Computed values

Task: estimate the PET-OMat-S (machine-learned potential) result for L10 VIr [P4/mmm] (-0.75% biaxial strain in the (001) plane).
Answer: softest optical mode frequency at q = 0 (negative if unstable) 166.3 cm^-1

Q: What does PET-OMat-S (machine-learned potential) give for WC [P63mc]?
A: The softest optical mode frequency at q = 0 (negative if unstable) is 17.67 cm^-1.

Task: estimate the SevenNet-l3i5 (machine-learned potential) result for Cd2InGaO5 [P63/mmc].
Answer: softest optical mode frequency at q = 0 (negative if unstable) 20.54 cm^-1

Q: What does PET-MAD-S 1.6 (machine-learned potential) give for TiWCN [#25]?
A: The softest optical mode frequency at q = 0 (negative if unstable) is 235.0 cm^-1.